Computed values

Compound  Symmetry  Functional  Result
tetragonal YOF  P4/nmm  r2SCAN  electron density-of-states effective mass 0.98 mₑ; effective density of states for electrons at room temperature 2.5e+19 cm^-3; energy distance from the lowest conduction band to the next 0.00 eV; effective mass of holes 1.9 mₑ; mh* (DOS) 8.9 mₑ; effective density of states for holes at room temperature 6.6e+20 cm^-3
KV2SbO8  No. 12  r2SCAN shifted to the HSE06 gap  index of refraction at 589 nm approximately perpendicular to the bc-plane 1.84; index of refraction for b-polarized light (589 nm) 1.86; refractive index at 589 nm at 9° to the c axis 1.96
Fe2NiPt3  No. 65  r2SCAN+SOC  magnetic anisotropy energy density 1.25 MJ/m³; magnetocrystalline anisotropy energy 0.21 meV per magnetic atom; magnetic anisotropy field HK 2.5 T; κ (magnetic hardness) 1.00; upper limit of the energy product 310 kJ/m³; total spin magnetisation (μ₀M_spin) 1.25 T
BaEr2NiO5  No. 71  r2SCAN+U shifted to the HSE06 gap  static index of refraction (electronic only) 2.01; ε∞ 4.06; real refractive index (589 nm) 2.05; static electronic birefringence 0.031; Δn at 589 nm 0.035; Abbe coefficient 37
FeCo4  No. 12  r2SCAN  wavelength of the reflectance dip 620 nm; minimum reflectance of the dip 50 %
CoRuRh2  Pmmm  r2SCAN  modulus of the ruthenium nuclear quadrupole coupling e²Qq/h 14.3 MHz; position of the highest-frequency peak in the ruthenium NQR spectrum 4.22 MHz; electric field gradient Vzz at Rh -2.07 ×10²¹ V/m²; asymmetry parameter of the electric field gradient at Rh 0.54
TiSnO4  I-4m2  r2SCAN  electron density-of-states effective mass 3.3 mₑ; effective density of states for electrons at room temperature 1.5e+20 cm^-3; energy distance from the lowest conduction band to the next 1.01 eV; effective mass of holes 4.9 mₑ; mh* (DOS) 9.1 mₑ; effective density of states for holes at room temperature 6.9e+20 cm^-3
Zn3In2O6  No. 11  r2SCAN  dNN(Zn–O) 1.93 Å; dNN(In–O) 2.02 Å
NaAg3HfSe4  P-43m  r2SCAN+rVV10 shifted to the HSE06 gap  static index of refraction (electronic only) 2.34; ε∞ 5.50; real refractive index (589 nm) 2.51; photon energy hν at the 1 per micron onset of direct absorption 2.65 eV; calculated excess of the optical onset over the energy gap 0.51 eV; photon energy hν at the 10 per micron onset of direct absorption 3.78 eV
Tl3MnBr5  No. 140  r2SCAN+U+rVV10  electron effective mass m* 1.30 mₑ
Ca3GaSi3  No. 44  r2SCAN  dNN(Ga–Si) 2.40 Å; Si–Si nearest-neighbor distance 2.41 Å; dNN(Ca–Si) 3.06 Å; dNN(Ca–Ga) 3.09 Å
TiNiP2  No. 62  r2SCAN  N(EF) 0.42 per eV per atom
RbH3P2O6  No. 2  r2SCAN  electron effective mass m* 2.50 mₑ
hexagonal CaAl2O4  -  r2SCAN  bandgap pressure coefficient αP 53.8 meV/GPa; calculated derivative of the band gap with respect to ln V -4.38 eV; calculated V(∂Eg^dir/∂V) -4.38 eV; modulus of hydrostatic compression 81.3 GPa
Cs2FeF5  No. 123  HSE06  calculated lowest direct bandgap 4.92 eV
ScPtCuAu  No. 119  r2SCAN  imaginary part of the interband dielectric function at 0.5 eV 0.91; imaginary part of the interband dielectric function at 0.75 eV 9.3; imaginary part of the interband dielectric function at 1 eV 15; imaginary part of the interband dielectric function at 1.25 eV 25; imaginary part of the interband dielectric function at 1.5 eV 30; imaginary part of the interband dielectric function at 2 eV 27